First-principles data

According to hybrid DFT (HSE06), tetragonal Ti₂Nb₂WRu₃ (No. 107) (remark: doubtful: it includes the strain energy of another functional's geometry) has an E_form of -0.56 eV atom⁻¹.
According to PET-OMAD-S+D3(BJ) (machine-learned potential), monoclinic In₃GaTeSe₃ (No. 6) (Pm chemical order, 28% hetero-pairs) has an E_form of -0.36 eV atom⁻¹.
At the DFT (LDA) level, IrCo6Pt (P-6m2) shows an E_form of -0.02 eV atom⁻¹.
According to DFT (LDA), trigonal TiNi₂Si₆ (No. 164) (remark: doubtful: it includes the strain energy of another functional's geometry) has an E_form of -0.42 eV atom⁻¹.
At the TM level, hexagonal PdPtFe₆ (No. 187) (remark: doubtful: it includes the strain energy of another functional's geometry) shows an E_form of 0.07 eV atom⁻¹.
At the DFT (r2SCAN) level, orthorhombic Pd₅Ni₄ (No. 71) (spin-polarized, FM) shows an E_form of 0.01 eV atom⁻¹.
According to DFT-PBEsol, tetragonal Pd₄GeSi (No. 123) has an E_form of -0.56 eV atom⁻¹.
According to DFT-PBEsol, Cr7Sn (Pm-3) has an E_form of 0.21 eV atom⁻¹.
At the r2SCAN+D3(BJ) level, monoclinic C₅H₁₃Cl₃N₂Mg (No. 4) shows an E_form of -0.53 eV atom⁻¹.
At the rev-vdW-DF2 level, cubic TiS₂ (No. 205) shows an E_form of -1.18 eV atom⁻¹. Experiment gives TiS2 (P-3m1) a formation enthalpy of -400.8 kJ/mol, or -1.385 eV/atom (298.15 K).
At the DFT (LDA) level, cubic TaGe (No. 216) shows an E_form of 1.13 eV atom⁻¹.
According to DFT (r2SCAN), FeRhO4 (Imm2) (remark: doubtful) has an E_form of -1.15 eV atom⁻¹.
At the r2SCAN+D3(BJ) level, monoclinic Au₃Cd₂AsO₆ (No. 12) shows an E_form of -0.85 eV atom⁻¹.
According to DFT-PBEsol, Tl2CdTiS4 (I-42m) has an E_form of -0.74 eV atom⁻¹.
At the DFT-PBEsol level, monoclinic SrAu₂Se₂ (No. 15) shows an E_form of -0.71 eV atom⁻¹.
According to SCAN, monoclinic NaAuCl₄ (No. 15) (remark: doubtful: it includes the strain energy of another functional's geometry) has an E_form of -1.05 eV atom⁻¹.
At the PET-OMat-S (machine-learned potential) level, monoclinic CoPtNi₄ (No. 6) shows an E_form of -0.02 eV atom⁻¹.
At the rev-vdW-DF2 level, Zr4SnTe10 (C2/m) shows an E_form of -0.73 eV atom⁻¹.
At the BLYP level, tetragonal MgCd₄STe₄ (No. 119) (remark: doubtful: it includes the strain energy of another functional's geometry) shows an E_form of -0.62 eV atom⁻¹.
At the DFT (LDA) level, hexagonal TiCoAl (No. 189) (remark: doubtful: it includes the strain energy of another functional's geometry) shows an E_form of -0.57 eV atom⁻¹.
According to rev-vdW-DF2, trigonal In₅GaN₃As₃ (No. 156) (remark: doubtful: it includes the strain energy of another functional's geometry) has an E_form of 0.23 eV atom⁻¹.
According to hybrid DFT (HSE06), Hf3Si2N (P-3m1) (remark: doubtful: it relaxed to a cell whose proportions differ from the given one's by over 8%) has an E_form of -0.77 eV atom⁻¹.
According to rSCAN, tetragonal CoPt₂Cu (No. 123) (remark: doubtful: it includes the strain energy of another functional's geometry) has an E_form of -0.17 eV atom⁻¹.
According to r2SCAN+D3(BJ), orthorhombic BeCu₂GeS₄ (No. 40) (remark: doubtful: it includes the strain energy of another functional's geometry) has an E_form of -0.64 eV atom⁻¹.
According to SOGGA, monoclinic Ni₂V₂O₇ (No. 15) (remark: not the ground state; doubtful: it includes the strain energy of another functional's geometry) has an E_form of -1.70 eV atom⁻¹.
According to SevenNet-l3i5 (machine-learned potential), Lu2NO (Fd-3m) has an E_form of -2.46 eV atom⁻¹.
At the LAK level, theta-Ni₂Si (No. 194) (remark: doubtful: it includes the strain energy of another functional's geometry) shows an E_form of -0.35 eV atom⁻¹. Experimentally, Ni2Si (anti-PbCl2 type, low-temperature form, Pnma) has a formation enthalpy of -132 kJ/mol (298 K).
At the DFT (r2SCAN) level, cubic Ti₆IrCu (No. 200) shows an E_form of -0.32 eV atom⁻¹.
At the MACE-MPA-0 (machine-learned potential) level, triclinic Ga₂AlB₂As₅ (No. 1) shows an E_form of -0.07 eV atom⁻¹.
At the MACE-MPA-0 (machine-learned potential) level, tetragonal UNi₅Al₂ (No. 139) shows an E_form of -0.37 eV atom⁻¹.
At the SevenNet-l3i5 (machine-learned potential) level, Mg3Hg2Se5 (R3m) shows an E_form of -0.82 eV atom⁻¹.
According to DFT (r2SCAN), GdScP2 (R-3m) has an E_form of -1.72 eV atom⁻¹.